Simulation summary

compound & system & functional & remark & result \\
\hline
t-phase ZrO2 (P42/nmc) with 12.5% La (cation-site basis) and 3.12% compensating O vacancies (O-site basis) & on a (111) polar-phase template at 0% epitaxial strain, in its own energetically favored orientation, one Zr28La4O62 quasirandom configuration & r²SCAN+rVV10 & the tetragonal cell is distorted, and is tetragonal only on average & average QTAIM atomic charge of La 2.15 e; average QTAIM atomic charge of Zr 2.69 e; average QTAIM atomic charge of O -1.35 e \\
t-Hf0.5Zr0.5O2 (space group P42/nmc) co-doped with 6.25% La and 6.25% Ga on cation sites plus 3.12% compensating V_O per O site & zero stress, one Hf14Zr14La2Ga2O62 special quasirandom structure (SQS) & r²SCAN+rVV10 & - & average QTAIM atomic charge of La 2.16 e; average QTAIM atomic charge of Hf 2.73 e; average QTAIM atomic charge of Zr 2.68 e; average QTAIM atomic charge of Ga 1.99 e; average QTAIM atomic charge of O -1.36 e \\
t-phase ZrO2 (P42/nmc) with 6.25% La (cation-site basis) and 1.56% compensating O vacancies (O-site basis) & on a (111) polar-phase template at -3% epitaxial strain, in its own energetically favored orientation, one Zr30La2O63 quasirandom configuration & r²SCAN+rVV10 & the tetragonal cell is distorted, and is tetragonal only on average & average QTAIM atomic charge of La 2.16 e; average QTAIM atomic charge of Zr 2.68 e; average QTAIM atomic charge of O -1.34 e \\
Hf0.5Zr0.5O2:La (6.25 cat%) in the monoclinic P21/c phase with compensating V_O on 1.56% of sites & on a (001) polar-phase template at -1% epitaxial strain, in its own energetically favored orientation, one Hf15Zr15La2O63 quasirandom configuration & r²SCAN+rVV10 & - & average QTAIM atomic charge of La 2.13 e; average QTAIM atomic charge of Hf 2.71 e; average QTAIM atomic charge of Zr 2.67 e; average QTAIM atomic charge of O -1.35 e \\
Pca21-phase HfO2 doped with 3.12% La and 3.12% Al (cation-site basis) and containing 1.56% compensating O vacancies (O-site basis) & zero stress, one Hf30LaAlO63 special quasirandom structure (SQS) & r²SCAN+rVV10 & - & average QTAIM atomic charge of La 2.12 e; average QTAIM atomic charge of Hf 2.73 e; average QTAIM atomic charge of Al 2.59 e; average QTAIM atomic charge of O -1.37 e \\
Pca21-phase Hf0.5Zr0.5O2 doped with 12.5% La and 6.25% Ce (cation-site basis) and containing 3.12% compensating O vacancies (O-site basis) & zero stress, one Hf13Zr13La4Ce2O62 special quasirandom structure (SQS) & r²SCAN+rVV10 & the polar phase is strongly distorted & average QTAIM atomic charge of La 2.15 e; average QTAIM atomic charge of Hf 2.72 e; average QTAIM atomic charge of Zr 2.68 e; average QTAIM atomic charge of Ce 2.40 e; average QTAIM atomic charge of O -1.35 e \\
t-Hf0.5Zr0.5O2 (space group P42/nmc) co-doped with 12.5% La and 6.25% Ge on cation sites plus 3.12% compensating V_O per O site & zero stress, one Hf13Zr13La4Ge2O62 special quasirandom structure (SQS) & r²SCAN+rVV10 & the tetragonal cell is distorted, and is tetragonal only on average; the atoms moved further after the cell was relaxed, which leaves some stress & average QTAIM atomic charge of La 2.16 e; average QTAIM atomic charge of Hf 2.72 e; average QTAIM atomic charge of Zr 2.68 e; average QTAIM atomic charge of Ge 2.49 e; average QTAIM atomic charge of O -1.35 e \\
Pca21-phase Hf0.5Zr0.5O2 doped with 3.12% La and 3.12% Sc (cation-site basis) and containing 1.56% compensating O vacancies (O-site basis) & zero stress, one Hf15Zr15LaScO63 special quasirandom structure (SQS) & r²SCAN+rVV10 & - & average QTAIM atomic charge of La 2.12 e; average QTAIM atomic charge of Hf 2.73 e; average QTAIM atomic charge of Zr 2.69 e; average QTAIM atomic charge of Sc 2.14 e; average QTAIM atomic charge of O -1.36 e \\
t-phase ZrO2 (P42/nmc) with 12.5% La (cation-site basis) and 3.12% compensating O vacancies (O-site basis) & zero stress, one Zr28La4O62 special quasirandom structure (SQS) & r²SCAN+rVV10 & - & average QTAIM atomic charge of La 2.14 e; average QTAIM atomic charge of Zr 2.69 e; average QTAIM atomic charge of O -1.35 e \\
antipolar orthorhombic (Pbca) HfO2 co-doped with 3.12 cat.% La and 3.12 cat.% Nb & zero stress, one Hf30LaNbO64 special quasirandom structure (SQS) & r²SCAN+rVV10 & - & average QTAIM atomic charge of La 2.15 e; average QTAIM atomic charge of Hf 2.73 e; average QTAIM atomic charge of Nb 2.88 e; average QTAIM atomic charge of O -1.36 e \\
t-ZrO2 (space group P42/nmc) co-doped with 3.12% La and 3.12% Ga on cation sites plus 1.56% compensating V_O per O site & zero stress, one Zr30LaGaO63 special quasirandom structure (SQS) & r²SCAN+rVV10 & - & average QTAIM atomic charge of La 2.15 e; average QTAIM atomic charge of Zr 2.69 e; average QTAIM atomic charge of Ga 1.99 e; average QTAIM atomic charge of O -1.35 e \\
antipolar o-Hf0.5Zr0.5O2 (Pbca) containing 3.12% La and 3.12% Y on a cation basis plus compensating V_O on 1.56% of the O sublattice & zero stress, one Hf15Zr15LaYO63 special quasirandom structure (SQS) & r²SCAN+rVV10 & - & average QTAIM atomic charge of La 2.12 e; average QTAIM atomic charge of Hf 2.72 e; average QTAIM atomic charge of Zr 2.69 e; average QTAIM atomic charge of Y 2.25 e; average QTAIM atomic charge of O -1.36 e \\